monoclinic In₇Ir₄Rh₂Sn [Pm] was studied in r²SCAN, where its average distance from the Ir site to its 8 nearest neighbors equals 2.733 Å.